F-terminated m-HfO2(-111) (18.3 F nm⁻²), reaction Hf* + 4 F* + Hdmae(g) → Hf vacancy + HfF3(dmae)(g) + HF(g) (dmae = 2-dimethylaminoethoxide) at a top Hf atom (originally bonded to already come out onto the surface, 6.3 Å from its site, and has 6 F), with surface reconstruction, 1.31 nm² surface cell by rev-vdW-DF2//r²SCAN+rVV10 (remark: r2SCAN+rVV10 missed its lab check on which materials etch; the surface has many rebuilt forms, and lower ones may exist; the surface is metastable, as it has a lower form) -> overall reaction energy per atom removed 2.00 eV
MgCl2 (bulk) (space group R-3m), etch reaction MgCl2(s) + 2 CF3COOH(g) → Mg(CF3COO)2(g) + 2 HCl(g) by RPBE//r²SCAN+rVV10 (remark: only r2SCAN+rVV10 has a lab check's verdict) -> overall reaction energy per atom removed 1.19 eV
CuCl2 (001), reaction Cu* + 2 Cl* + 2 NMe3(g) → Cu vacancy + CuCl2(NMe3)2(g) at a top Cu atom (originally bonded to 4 Cl), periodic surface cell, 1.67 nm² in area by HSE06-D3(BJ)//r²SCAN+rVV10 (remark: not checked against measurements; a lower magnetic state may exist; its electronic state is in doubt) -> overall reaction energy per atom removed 1.34 eV
GaF3(01-12) at its fivefold site, reaction Ga* + 3 F* + 2 Hacac(g) → Ga vacancy + GaF(acac)2(g) + 2 HF(g) at a top Ga atom (originally bonded to 5 F), periodic surface cell, 2.01 nm² in area by HSE06-D3(BJ)//r²SCAN+rVV10 (remark: r2SCAN+rVV10 missed its lab check on which materials etch) -> overall reaction energy per atom removed 3.17 eV
HfF4(100), reaction Hf* + 4 F* + H2(g) → Hf vacancy + HfHF3(g) + HF(g) at a top Hf atom (originally bonded to 6 F), 1.52 nm² cell by ωB97M-V//r²SCAN+rVV10 (remark: r2SCAN+rVV10 missed its lab check on which materials etch) -> overall reaction energy per atom removed 5.69 eV
fluorinated anatase TiO2(101), with 10.3 F per nm², reaction Ti* + 4 F* + 4 SiCl4(g) → Ti vacancy + TiCl4(g) + 4 SiFCl3(g) at a top Ti atom (originally bonded to 4 O and 2 F), 1.16 nm² cell by ωB97M-V//r²SCAN+rVV10 (remark: r2SCAN+rVV10 missed its lab check on which materials etch) -> overall reaction energy per atom removed 2.49 eV
fluorine-passivated β-Ga2O3(010) with 11.6 fluorine atoms per nm², reaction Ga* + 3 F* + PEt3(g) → Ga vacancy + GaF3(PEt3)(g) at a top Ga atom (originally bonded to 3 F and 2 O), periodic surface cell, 1.37 nm² in area by rev-vdW-DF2//r²SCAN+rVV10 (remark: not checked against measurements; the surface is metastable, as it has a lower form) -> overall reaction energy per atom removed 2.20 eV
AlF3 (bulk) (space group R-3c), etch reaction AlF3(s) + Hacac(g) → AlF2(acac)(g) + HF(g) by RPBE//r²SCAN+rVV10 (remark: only r2SCAN+rVV10 has a lab check's verdict) -> overall reaction energy per atom removed 0.92 eV